Simulation summary

Within DFT (r2SCAN), Ru$_9$CoMn$_3$ (P1, No. 1) is found to have a bulk modulus of 228 GPa.